Computed values

HSE06 gives B2 NiHf an electronic DOS in a window of about ±0.2 eV centered on the Fermi energy of 0.576 states/eV per atom and an average electron speed at the Fermi level of 6.629 10⁵ m/s.
MS0 predicts that Fe1 Nb1 O6 Pb2 in Fm3̄m (same cell size and shape as Pb₂AlNbO₆) has an electronic DOS in a window of about ±0.2 eV centered on the Fermi energy of 0.405 states/eV per atom, a spin polarization near E_F of -100 % and a largest on-site spin moment of 0.839 μ_B. Measurements on unstrained PbFe0.5Nb0.5O3 (alloy, rhombohedral perovskite, R3) find an ordered moment of 0.8 μB (polycrystal, for Fe, 77 K, neutron diffraction).
PBEsol predicts that H6 Rb2 Si1 in Fm3̄m (-2% biaxial strain parallel to (111)) has an electron band mass of 0.43 m_e.
PBEsol+SOC gives Ga1 Pu1 in I4/mmm a net spin moment of 2.47 μ_B/atom.
HSE06 predicts that H6 Li1 Na2 Rh1 in P3̄m1 has a calculated minimum vertical band gap of 4.251 eV.
PET-OMAD-S (machine-learned potential) predicts that Sc4Hf2TlIn in P4/mmm (-0.75% biaxial strain in the (001) plane) has a strain energy of 0.341 meV/atom and an average in-plane stress (tensile positive) of -0.250 GPa.
PBEsol predicts that Co1 Mn1 Ni8 Pd2 in P1̄ (+2.4% biaxial strain parallel to (001)) has an electronic DOS in a window of about ±0.4 eV centered on the Fermi energy of 1.369 states/eV per atom, a spin polarization near E_F of -52.22 %, a largest on-site spin moment of 3.374 μ_B, a strain energy of 15.26 meV/atom and an average in-plane stress (tensile positive) of 8.571 GPa.
PBEsol predicts that F1 H1 Mg1 in Pmn2₁ has a calculated bandgap energy of 4.50 eV.
MACE-MPA-0 (machine-learned potential) gives B1 Ga1 O4 Sr1 in Pnma (remark: without LO-TO splitting) a top zone-centre optical mode of 1221 cm⁻¹.
r²SCAN gives Ag2 Mg1 S3 Se1 Zr1 in Pm a Debye temperature Θ_D from the average sound velocity of 244.1 K.
PBEsol predicts that Pt1 Si4 Ti3 in Pm (ε_[001] = -1.5%, uniaxial) has a V/N of 14.4 Å3/atom.
PBEsol gives ordered LuAs₀.₂₅P₀.₇₅ in Pm3̄m a polycrystalline longitudinal sound velocity of 4.581 km/s, a S-wave velocity of the polycrystalline material of 2.791 km/s and a Debye temperature Θ_D from the average sound velocity of 334.4 K.
PBEsol gives F6 In1 V1 Zn1 in P312 (AFM, alternating (0001) planes) a V/N of 15.9 Å3/atom.
r²SCAN predicts that Pb5SnS6 in P2/m has a V/N of 26.3 Å3/atom.
PBEsol predicts that As1 La3 O1 S2 in C2/m has a ΔE_f of -2.25 eV/atom.
PBEsol predicts that C4 Nb6 Ta1 W1 in P3m1 (+1% (0001) biaxial strain, out-of-plane dimension fixed) has an electronic DOS in a window of about ±0.4 eV centered on the Fermi energy of 0.457 states/eV per atom, a strain energy of 5.118 meV/atom and an average in-plane stress (tensile positive) of 5.795 GPa.
r²SCAN predicts that uranium(IV) oxysulfide (UOS) in P4/nmm (remark: doubtful) has a Debye temperature Θ_D from the average sound velocity of 349.2 K.
r²SCAN predicts that Co2 Ge1 Nb2 Si1 in Pmc2₁ has a V/N of 13.5 Å3/atom.
HSE06 predicts that Ca2 N1 Sb1 Zn1 in P2₁/m (-1% biaxial strain parallel to (100)) has a calculated minimum vertical band gap of 1.388 eV, a strain energy of 1.356 meV/atom and an average in-plane stress (tensile positive) of -1.117 GPa.
r²SCAN gives C1 O2 Ti6 in P3̄1m a V/N of 12.4 Å3/atom.
MACE-MPA-0 (machine-learned potential) gives Cr1 Lu1 Rh6 in P4/mmm a C44 of 99.05 GPa, a Poisson's ratio (Voigt–Reuss–Hill average) of 0.302, a polycrystalline longitudinal sound velocity of 5.255 km/s, a S-wave velocity of the polycrystalline material of 2.800 km/s and a Debye temperature Θ_D from the average sound velocity of 378.7 K.
PBEsol+DMFT gives RuIr3 in Pm-3m a calculated bandgap energy of 0.00 eV.
LDA gives hafnium(IV) oxide (HfO₂) in Pbca (remark: doubtful: it includes the strain energy of another functional's geometry) a ΔE_f of -3.96 eV/atom. In experiments on HfO2 (phase not stated), the formation enthalpy is -271.5 kcal/mol (298 K).
r2SCAN+rVV10+SOC predicts that Nb3Ru5Ni4 in Pmmm (-1% biaxial strain in the (100) plane) has a calculated bandgap energy of 0.00 eV.